DFT results

According to DFT-PBE, In5P4As (R3m, no. 160) (ε_biax = -3% in the (0001) plane) has an energy relative to the unstrained structure of 19.95 meV per atom and a mean biaxial stress (tension positive) of -4.081 GPa.